crystal  space group  method  result
AcAsO4  I41/a, No. 88  r2SCAN meta-GGA  Fröhlich electron–LO-phonon coupling constant α for the conduction band 2.38; large electron polaron binding energy 119.1 meV; Fröhlich coupling constant for holes 9.49; ε∞ (polaron model input) 3.51; static dielectric constant used in the polaron calculation 14.2; average LO phonon energy 48 meV
NaCaP  P-62m  r2SCAN+rVV10  Fröhlich electron–LO-phonon coupling constant α for the conduction band 1.13; large electron polaron binding energy 39.8 meV; Fröhlich coupling constant for holes 1.62; hole Fröhlich polaron binding energy E_pol 57.6 meV; average LO phonon energy 35 meV; static dielectric constant used in the polaron calculation 17.5
Na2CaPbO4  P2/m, No. 10  DFT (PBEsol)  Fröhlich electron–LO-phonon coupling constant α for the conduction band 1.44; large electron polaron binding energy 77.3 meV; ε∞ (polaron model input) 4.33; static dielectric constant used in the polaron calculation 13.8; average LO phonon energy 53 meV
HgZnF3  P-31m, No. 162  r2SCAN meta-GGA  Fröhlich electron–LO-phonon coupling constant α for the conduction band 3.11; large electron polaron binding energy 120.4 meV; Fröhlich coupling constant for holes 5.78; average LO phonon energy 37 meV; ε∞ (polaron model input) 2.81; static dielectric constant used in the polaron calculation 7.9
2H-CdI2  -  r2SCAN+rVV10  Fröhlich electron–LO-phonon coupling constant α for the conduction band 2.11; large electron polaron binding energy 34.2 meV; Fröhlich coupling constant for holes 2.81; hole Fröhlich polaron binding energy E_pol 46.1 meV; average LO phonon energy 16 meV; static dielectric constant used in the polaron calculation 9.8
Bi2ScO4I  P4/mmm, No. 123  r2SCAN meta-GGA  Fröhlich electron–LO-phonon coupling constant α for the conduction band 1.14; large electron polaron binding energy 51.2 meV; Fröhlich coupling constant for holes 2.42; hole Fröhlich polaron binding energy E_pol 107.6 meV; average LO phonon energy 45 meV; ε∞ (polaron model input) 6.28
Mg2P2Se6  P-31m, No. 162  r2SCAN+rVV10  Fröhlich electron–LO-phonon coupling constant α for the conduction band 0.72; large electron polaron binding energy 25.3 meV; Fröhlich coupling constant for holes 0.81; hole Fröhlich polaron binding energy E_pol 28.5 meV; static dielectric constant used in the polaron calculation 8.5; average LO phonon energy 35 meV
Ge2O3Te  Ima2, No. 46  r2SCAN meta-GGA  Fröhlich electron–LO-phonon coupling constant α for the conduction band 1.10; large electron polaron binding energy 62.9 meV; Fröhlich coupling constant for holes 2.91; hole Fröhlich polaron binding energy E_pol 173.6 meV; average LO phonon energy 56 meV; ε∞ (polaron model input) 3.59
delafossite LuAgO2  R-3m  r2SCAN meta-GGA  Fröhlich electron–LO-phonon coupling constant α for the conduction band 1.28; large electron polaron binding energy 74.9 meV; Fröhlich coupling constant for holes 1.95; hole Fröhlich polaron binding energy E_pol 115.6 meV; ε∞ (polaron model input) 4.84; static dielectric constant used in the polaron calculation 10.3
tetragonal double perovskite Sr2ZnWO6  -  r2SCAN meta-GGA  Fröhlich electron–LO-phonon coupling constant α for the conduction band 4.15; large electron polaron binding energy 293.1 meV; Fröhlich coupling constant for holes 3.30; hole Fröhlich polaron binding energy E_pol 230.9 meV; ε∞ (polaron model input) 4.40; static dielectric constant used in the polaron calculation 28.5
NaSbF6  R-3, No. 148  r2SCAN meta-GGA  Fröhlich electron–LO-phonon coupling constant α for the conduction band 4.38; large electron polaron binding energy 207.3 meV; average LO phonon energy 44 meV; ε∞ (polaron model input) 1.86; static dielectric constant used in the polaron calculation 3.6